compound  system  method  remark  result
isolated Cd⁰–La⁰ atom pair  lowest electronic state found, head-on collision, vs. center-of-mass energy  scalar-relativistic Hartree-Fock  not checked against measurements  distance of closest approach (at 1000 eV) 0.736 Å; distance of closest approach (at 3000 eV) 0.531 Å
La + La system (two neutral atoms in free space)  lowest electronic state found, head-on collision, vs. center-of-mass energy  scalar-relativistic CCSD(T)  not checked against measurements  distance of closest approach (at 1 eV) 2.202 Å; distance of closest approach (at 3 eV) 2.107 Å; distance of closest approach (at 10 eV) 1.917 Å; distance of closest approach (at 30 eV) 1.665 Å; distance of closest approach (at 300 eV) 1.033 Å
isolated K⁰–Fe⁰ atom pair  lowest electronic state found, head-on collision, vs. center-of-mass energy  scalar-relativistic PBE0  not checked against measurements  distance of closest approach (at 1 eV) 2.043 Å; distance of closest approach (at 3 eV) 1.765 Å; distance of closest approach (at 10 eV) 1.448 Å; distance of closest approach (at 30 eV) 1.185 Å; distance of closest approach (at 100 eV) 0.906 Å; distance of closest approach (at 300 eV) 0.693 Å
isolated Mn⁰–As⁰ atom pair  lowest electronic state found, head-on collision, vs. center-of-mass energy  scalar-relativistic CCSD(T)  not checked against measurements  distance of closest approach (at 1 eV) 1.889 Å; distance of closest approach (at 3 eV) 1.744 Å; distance of closest approach (at 10 eV) 1.517 Å; distance of closest approach (at 300 eV) 0.782 Å; distance of closest approach (at 1000 eV) 0.545 Å
an isolated pair of neutral Kr and Ba atoms  lowest electronic state found, head-on collision, by centre-of-mass energy  scalar-relativistic ωB97M-V  not checked against measurements  distance of closest approach (at 1000 eV) 0.697 Å; distance of closest approach (at 3000 eV) 0.4903 Å
an isolated pair of neutral Kr and Sr atoms  lowest electronic state found, head-on collision, by centre-of-mass energy  scalar-relativistic CCSD(T)  not checked against measurements  distance of closest approach (at 1 eV) 2.653 Å; distance of closest approach (at 3 eV) 2.283 Å; distance of closest approach (at 10 eV) 1.907 Å; distance of closest approach (at 30 eV) 1.564 Å; distance of closest approach (at 300 eV) 0.892 Å; distance of closest approach (at 1000 eV) 0.629 Å
isolated Zr⁰–Pt⁰ atom pair  lowest electronic state found, head-on collision, vs. center-of-mass energy  scalar-relativistic CCSD(T)  not checked against measurements; lacks spin-orbit coupling, which matters here  distance of closest approach (at 1 eV) 1.748 Å; distance of closest approach (at 3 eV) 1.698 Å; distance of closest approach (at 10 eV) 1.582 Å; distance of closest approach (at 30 eV) 1.411 Å; distance of closest approach (at 100 eV) 1.176 Å
isolated Ar⁰–Ti⁰ atom pair  lowest electronic state found, head-on collision, vs. center-of-mass energy  scalar-relativistic PBE0  not checked against measurements  distance of closest approach (at 1000 eV) 0.4736 Å; distance of closest approach (at 3000 eV) 0.3103 Å